Relaxed structures from a DFT study of the reaction Al(CH3)2Cl* → Al(CH3)Cl* + CH3* on Al/Sc-terminated Al3Sc(111) precovered with 4.3 N(CH3)2 per nm²

They can include metastable forms and reference structures, such as a clean host or a free molecule. Learned potentials proposed many of the starting structures, and made any amorphous part.

A slab (Al48C10H30N5Sc16), relaxed in rev-vdW-DF2 with the first 32 atoms held:
109
Lattice="11.5808 0 0 -5.7904 10.0292 0 0 0 27.5" pbc="T T F"
Sc 0 0 6
Al 2.895 0 6
Sc 5.79 0 6
Al 8.686 0 6
Al -1.448 2.507 6
Al 1.448 2.507 6
Al 4.343 2.507 6
Al 7.238 2.507 6
Sc -2.895 5.015 6
Al 0 5.015 6
Sc 2.895 5.015 6
Al 5.79 5.015 6
Al -4.343 7.522 6
Al -1.448 7.522 6
Al 1.448 7.522 6
Al 4.343 7.522 6
Al 1.448 0.836 8.364
Al 4.343 0.836 8.364
Al 7.238 0.836 8.364
Al 10.133 0.836 8.364
Sc 0 3.343 8.364
Al 2.895 3.343 8.364
Sc 5.79 3.343 8.364
Al 8.686 3.343 8.364
Al -1.448 5.85 8.364
Al 1.448 5.85 8.364
Al 4.343 5.85 8.364
Al 7.238 5.85 8.364
Sc -2.895 8.358 8.364
Al 0 8.358 8.364
Sc 2.895 8.358 8.364
Al 5.79 8.358 8.364
Al 0.025 1.687 10.676
Sc 8.743 1.715 10.709
Al 1.461 4.216 10.735
Al 4.345 4.182 10.706
Sc 0.058 6.739 10.692
Al 2.938 6.704 10.746
Al -4.312 9.192 10.693
Al 4.338 9.194 10.726
Al 5.809 1.654 10.787
Al 7.276 4.184 10.757
Al -2.893 6.689 10.819
Sc 5.815 6.695 10.776
Al -1.402 9.224 10.77
Sc 2.925 1.702 10.853
Al -1.415 4.199 10.864
Al 1.484 9.219 10.86
Al 5.719 4.803 12.93
Al 8.776 0.033 13.023
Al 1.24 2.537 13.001
Al 7.114 2.453 12.975
Al 0.053 5.085 13.022
Al -1.504 7.497 12.952
Al -2.987 9.841 13.039
Sc -5.787 10.025 12.986
Al 4.312 7.593 13.143
Sc 2.901 4.953 13.184
Al -1.382 2.511 13.423
Al 1.568 7.523 13.352
Al 7.135 7.509 13.441
Sc 8.635 4.978 13.485
Sc -0.003 9.965 13.546
Al 4.249 2.498 13.841
N 9.492 3.441 15.042
N 3.1 3.676 15.041
N 7.704 6.442 15.048
H 3.996 5.631 15.101
N 0.956 8.385 15.054
N 4.862 1.239 15.245
H 8.08 1.883 15.311
H 6.15 5.015 15.303
H -0.543 6.909 15.328
H -0.484 4.797 15.416
H -2.383 7.888 15.426
H 2.582 9.733 15.418
H -2.649 10.011 15.443
H 1.839 2.01 15.482
H 6.225 2.793 15.705
C 3.527 4.868 15.77
C 8.771 2.499 15.903
C 2.199 2.947 15.936
C 6.696 5.777 15.879
C 0.25 7.411 15.896
C 1.994 8.955 15.928
C 3.996 0.349 16.034
C -1.198 4.161 15.958
C -3.14 7.316 15.97
C 5.65 2.01 16.216
H 1.319 3.562 16.18
H 2.664 5.352 16.264
H 5.956 6.497 16.288
H 0.942 6.632 16.278
H 2.715 8.183 16.272
H 9.477 1.817 16.422
H -1.232 9.504 16.4
H 4.285 4.654 16.546
H -3.824 8.035 16.469
H -0.617 3.454 16.583
H -1.782 4.798 16.649
H 8.191 3.032 16.68
H 7.177 5.267 16.738
H 6.357 1.374 16.779
H -2.636 6.731 16.763
H -0.207 7.893 16.782
H 1.531 9.406 16.827
H 3.584 0.86 16.922
H 2.702 2.699 16.89
H 4.989 2.498 16.959
